Crystal, Symmetry, System, Functional, Remark, Result
monoclinic W3TaSi8, "C2/m, monoclinic", -, PBEsol, -, density of states within about 0.4 eV of the Fermi energy 0.214 states/eV per atom
trigonal MoHfAs, "P31m, trigonal", "As-site Sn (9-fold site), 1 in every 9 substituted", HSE06, -, density of states within about 0.4 eV of the Fermi energy 0.371 states/eV per atom
monoclinic InCo2MnN, "P2/m, monoclinic", "In-site Bi, 1 in every 6 substituted", HSE06, "not the ground state; doubtful: the cells may be in different spin or electronic states, so their differences needn't come from the stated change", density of states within about 0.4 eV of the Fermi energy 0.180 states/eV per atom; degree of spin polarisation around EF 21.07 %; net μ_spin per cell 37.99 μB
rhombohedral MoTiC2, "R-3m, rhombohedral", "Mo-site vanadium, 1 in every 7 substituted", r²SCAN, -, density of states within about 0.4 eV of the Fermi energy 0.342 states/eV per atom